DFT results

## WN2 (Fd-3m)
WC results
theoretical band gap E$_{g}$: 0.66 eV